HfPtAg2 [I4/mmm, no. 139], lattice fixed to that of HfPtPd2
functional: r2SCAN meta-GGA
room-temperature resistivity: 18 uOhm cm

Ta3Nb3Ir2 [Pmm2, no. 25]
functional: DFT (PBEsol)
room-temperature resistivity: 32 uOhm cm

HfTaNbMo3 [Cmm2], on the lattice of TiTaNbMo3
functional: r2SCAN meta-GGA
room-temperature resistivity: 13 uOhm cm

YRh3B2 [P6/mmm]
functional: r2SCAN meta-GGA
room-temperature resistivity: 31 uOhm cm

HfZrSi [P6_3/mmc, no. 194]
functional: r2SCAN meta-GGA
room-temperature resistivity: 34 uOhm cm

PdNiGa [P4/nmm]
functional: r2SCAN meta-GGA
room-temperature resistivity: 10 uOhm cm

Ti2CP [P6_3/mmc, no. 194]
functional: r2SCAN meta-GGA
room-temperature resistivity: 31 uOhm cm

Y2SiSe [I4_1/amd, no. 141]
functional: DFT (PBEsol)
remark: doubtful
room-temperature resistivity: 34 uOhm cm